First-principles data

tantalum mononitride (TaN) (space group P-6m2, No. 187), vacancy-mediated Be diffusion, on the Ta sublattice, in a pair with one Ta vacancy by PBEsol on r2SCAN geometries (remark: not checked against measurements; a structure wasn't relaxed in its final electronic state) -> solute–vacancy binding energy (positive = attractive) 1.23 eV
purple gold (AuAl2) (space group Fm-3m, No. 225), vacancy-mediated Mo diffusion, on the Al sublattice, in a pair with one Al vacancy by PBEsol on r2SCAN geometries (remark: not checked against measurements; may not be converged with the cell's size; a moment differs between the k-meshes) -> solute–vacancy binding energy (positive = attractive) 1.21 eV